Task: estimate the r2SCAN+SOC result for ZrTaW₄ (No. 186) (remark: doubtful: it includes the strain energy of another functional's geometry).
Answer: energy of mixing ΔE_mix (reference states: TaW₂ and ZrW₂, both in space group P63/mmc) -3.808 meV atom⁻¹